DFT results

Sn6SiO8 (P63mc), electrons
functional: r²SCAN with spin–orbit coupling
Seebeck coefficient at 300 K (doping 1e+18 per cm³): -499 μV/K
Seebeck coefficient at 300 K (doping 1e+19 per cm³): -304 μV/K
Seebeck coefficient at 300 K (doping 1e+20 per cm³): -138 μV/K
Seebeck coefficient at 300 K (doping 1e+21 per cm³): -28 μV/K

Ba3S6ScY (R-3c), free holes
functional: r²SCAN with spin–orbit coupling
Seebeck coefficient at 300 K (doping 1e+18 per cm³): 664 μV/K
Seebeck coefficient at 300 K (doping 1e+19 per cm³): 467 μV/K
Seebeck coefficient at 300 K (doping 1e+20 per cm³): 280 μV/K
Seebeck coefficient at 300 K (doping 1e+21 per cm³): 128 μV/K

Au2CaF8 (I422), n-type conduction
functional: HSE06 with spin–orbit coupling
Seebeck coefficient at 300 K (doping 1e+18 per cm³): -688 μV/K
Seebeck coefficient at 300 K (doping 1e+19 per cm³): -490 μV/K
Seebeck coefficient at 300 K (doping 1e+20 per cm³): -295 μV/K
Seebeck coefficient at 300 K (doping 1e+21 per cm³): -124 μV/K

AsIn3Se3 (Cm), n-type conduction
functional: HSE06 with spin–orbit coupling
Seebeck coefficient at 300 K (doping 1e+18 per cm³): -225 μV/K
Seebeck coefficient at 300 K (doping 1e+19 per cm³): -76 μV/K
Seebeck coefficient at 300 K (doping 1e+20 per cm³): -22 μV/K

S3TeZr2 (C2/m), n-type conduction
functional: r²SCAN with spin–orbit coupling
remark: The undoped crystal's own electrons and holes change the coefficient by 10 μV/K or more up to 10¹⁹ per cm³ at 300 K, up to 10²⁰ at 600 K and up to 10²¹ at 900 K, and the second set's often at heavier doping and lower temperature too. Those values, of which some even have their sign reversed, hang on the gap, and on giving electrons and holes the same relaxation time. r2SCAN usually makes a gap too narrow. HSE06 gives these bands a gap of 0.39 eV
Seebeck coefficient at 300 K (doping 1e+18 per cm³): 108 μV/K
Seebeck coefficient at 300 K (doping 1e+19 per cm³): -131 μV/K
Seebeck coefficient at 300 K (doping 1e+20 per cm³): -193 μV/K
Seebeck coefficient at 300 K (doping 1e+21 per cm³): -77 μV/K

O8Sr2Ti3 (C2/m), free holes
functional: r²SCAN with spin–orbit coupling
Seebeck coefficient at 300 K (doping 1e+18 per cm³): 692 μV/K
Seebeck coefficient at 300 K (doping 1e+19 per cm³): 494 μV/K
Seebeck coefficient at 300 K (doping 1e+20 per cm³): 297 μV/K
Seebeck coefficient at 300 K (doping 1e+21 per cm³): 118 μV/K

half-Heusler FeTeTi, n-type conduction
functional: r²SCAN with spin–orbit coupling
remark: The undoped crystal's own electrons and holes change the coefficient by 10 μV/K or more up to 10¹⁸ per cm³ at 900 K, and the second set's often at heavier doping and lower temperature too. Those values hang on the gap, and on giving electrons and holes the same relaxation time. r2SCAN usually makes a gap too narrow
Seebeck coefficient at 300 K (doping 1e+18 per cm³): -547 μV/K
Seebeck coefficient at 300 K (doping 1e+19 per cm³): -350 μV/K
Seebeck coefficient at 300 K (doping 1e+20 per cm³): -167 μV/K
Seebeck coefficient at 300 K (doping 1e+21 per cm³): -56 μV/K

K2Zr(IO3)6 (R-3), electrons
functional: HSE06 with spin–orbit coupling
Seebeck coefficient at 300 K (doping 1e+18 per cm³): -674 μV/K
Seebeck coefficient at 300 K (doping 1e+19 per cm³): -476 μV/K
Seebeck coefficient at 300 K (doping 1e+20 per cm³): -279 μV/K
Seebeck coefficient at 300 K (doping 1e+21 per cm³): -84 μV/K

2H-CuGaO2, free holes
functional: r²SCAN with spin–orbit coupling
remark: The undoped crystal's own electrons and holes change the coefficient by 10 μV/K or more up to 10¹⁸ per cm³ at 900 K, and the second set's often at heavier doping and lower temperature too. Those values hang on the gap, and on giving electrons and holes the same relaxation time. r2SCAN usually makes a gap too narrow. HSE06 gives these bands a gap of 2.44 eV
Seebeck coefficient at 300 K (doping 1e+18 per cm³): 844 μV/K
Seebeck coefficient at 300 K (doping 1e+19 per cm³): 646 μV/K
Seebeck coefficient at 300 K (doping 1e+20 per cm³): 447 μV/K
Seebeck coefficient at 300 K (doping 1e+21 per cm³): 245 μV/K

BaBr6Th (Pmma), n-type conduction
functional: HSE06 with spin–orbit coupling
Seebeck coefficient at 300 K (doping 1e+18 per cm³): -545 μV/K
Seebeck coefficient at 300 K (doping 1e+19 per cm³): -348 μV/K
Seebeck coefficient at 300 K (doping 1e+20 per cm³): -167 μV/K

soluble anhydrite (CaO4S) (P6_222), free holes
functional: r²SCAN with spin–orbit coupling
Seebeck coefficient at 300 K (doping 1e+18 per cm³): 670 μV/K
Seebeck coefficient at 300 K (doping 1e+19 per cm³): 472 μV/K
Seebeck coefficient at 300 K (doping 1e+20 per cm³): 278 μV/K
Seebeck coefficient at 300 K (doping 1e+21 per cm³): 112 μV/K

pyrochlore In2O7Pt2, n-type conduction
functional: r²SCAN with spin–orbit coupling
Seebeck coefficient at 300 K (doping 1e+18 per cm³): -556 μV/K
Seebeck coefficient at 300 K (doping 1e+19 per cm³): -370 μV/K
Seebeck coefficient at 300 K (doping 1e+20 per cm³): -245 μV/K
Seebeck coefficient at 300 K (doping 1e+21 per cm³): -192 μV/K

MgO2Zn (Pna2_1), n-type conduction
functional: HSE06 with spin–orbit coupling
Seebeck coefficient at 300 K (doping 1e+18 per cm³): -351 μV/K
Seebeck coefficient at 300 K (doping 1e+19 per cm³): -166 μV/K
Seebeck coefficient at 300 K (doping 1e+20 per cm³): -46 μV/K

RbH2PO4·H2O (P21/c), electrons
functional: r²SCAN with spin–orbit coupling
Seebeck coefficient at 300 K (doping 1e+18 per cm³): -405 μV/K
Seebeck coefficient at 300 K (doping 1e+19 per cm³): -214 μV/K
Seebeck coefficient at 300 K (doping 1e+20 per cm³): -69 μV/K

Bi2O6PdZn (R3), n-type conduction
functional: HSE06 with spin–orbit coupling
Seebeck coefficient at 300 K (doping 1e+18 per cm³): -519 μV/K
Seebeck coefficient at 300 K (doping 1e+19 per cm³): -323 μV/K
Seebeck coefficient at 300 K (doping 1e+20 per cm³): -145 μV/K
Seebeck coefficient at 300 K (doping 1e+21 per cm³): -38 μV/K

LaAgOS (P4/nmm), electrons
functional: r²SCAN with spin–orbit coupling
Seebeck coefficient at 300 K (doping 1e+18 per cm³): -371 μV/K
Seebeck coefficient at 300 K (doping 1e+19 per cm³): -184 μV/K
Seebeck coefficient at 300 K (doping 1e+20 per cm³): -57 μV/K

Mg2SSe2Zn (Cmc2_1), free holes
functional: HSE06 with spin–orbit coupling
Seebeck coefficient at 300 K (doping 1e+18 per cm³): 532 μV/K
Seebeck coefficient at 300 K (doping 1e+19 per cm³): 338 μV/K
Seebeck coefficient at 300 K (doping 1e+20 per cm³): 171 μV/K
Seebeck coefficient at 300 K (doping 1e+21 per cm³): 57 μV/K

L12 Pd3Sn, n-type conduction
functional: r²SCAN with spin–orbit coupling
remark: The undoped crystal's own electrons and holes change the coefficient by 10 μV/K or more up to 10²¹ per cm³ at 300 K, up to 10²¹ at 600 K and up to 10²¹ at 900 K, and the second set's often at heavier doping and lower temperature too. Those values, of which some even have their sign reversed, hang on the overlap, and on giving electrons and holes the same relaxation time
Seebeck coefficient at 300 K (doping 1e+18 per cm³): 43 μV/K
Seebeck coefficient at 300 K (doping 1e+19 per cm³): 43 μV/K
Seebeck coefficient at 300 K (doping 1e+20 per cm³): 42 μV/K
Seebeck coefficient at 300 K (doping 1e+21 per cm³): 1 μV/K

double perovskite La2LiO6Sb, n-type conduction
functional: HSE06 with spin–orbit coupling
Seebeck coefficient at 300 K (doping 1e+18 per cm³): -462 μV/K
Seebeck coefficient at 300 K (doping 1e+19 per cm³): -267 μV/K
Seebeck coefficient at 300 K (doping 1e+20 per cm³): -106 μV/K
Seebeck coefficient at 300 K (doping 1e+21 per cm³): -21 μV/K

Ba2ZnUO6 (Fm-3m), holes
functional: r²SCAN with spin–orbit coupling
Seebeck coefficient at 300 K (doping 1e+18 per cm³): 666 μV/K
Seebeck coefficient at 300 K (doping 1e+19 per cm³): 468 μV/K
Seebeck coefficient at 300 K (doping 1e+20 per cm³): 275 μV/K
Seebeck coefficient at 300 K (doping 1e+21 per cm³): 113 μV/K

K4Be3O5 (C2/c), electrons
functional: r²SCAN with spin–orbit coupling
Seebeck coefficient at 300 K (doping 1e+18 per cm³): -409 μV/K
Seebeck coefficient at 300 K (doping 1e+19 per cm³): -218 μV/K
Seebeck coefficient at 300 K (doping 1e+20 per cm³): -68 μV/K

Cd4BeS5 (I-4), holes
functional: HSE06 with spin–orbit coupling
Seebeck coefficient at 300 K (doping 1e+18 per cm³): 589 μV/K
Seebeck coefficient at 300 K (doping 1e+19 per cm³): 392 μV/K
Seebeck coefficient at 300 K (doping 1e+20 per cm³): 210 μV/K
Seebeck coefficient at 300 K (doping 1e+21 per cm³): 75 μV/K

AsGaO4 (C222_1), free holes
functional: HSE06 with spin–orbit coupling
remark: The holes are so heavy that they may hop rather than move in bands, which the calculation assumes
Seebeck coefficient at 300 K (doping 1e+18 per cm³): 746 μV/K
Seebeck coefficient at 300 K (doping 1e+19 per cm³): 548 μV/K
Seebeck coefficient at 300 K (doping 1e+20 per cm³): 354 μV/K
Seebeck coefficient at 300 K (doping 1e+21 per cm³): 180 μV/K

LaNb3O9 (P21/m), electrons
functional: r²SCAN with spin–orbit coupling
Seebeck coefficient at 300 K (doping 1e+18 per cm³): -597 μV/K
Seebeck coefficient at 300 K (doping 1e+19 per cm³): -401 μV/K
Seebeck coefficient at 300 K (doping 1e+20 per cm³): -219 μV/K
Seebeck coefficient at 300 K (doping 1e+21 per cm³): -78 μV/K